Calculated properties

Calculations on orthorhombic NaSCN (space group Pmn2₁, No. 31) with r²SCAN yield a formation energy from the elements of -0.4 eV/atom. Measurements on NaSCN (Pnma) find a formation enthalpy of -174.5 kJ/mol, or -0.4521 eV/atom (298.15 K).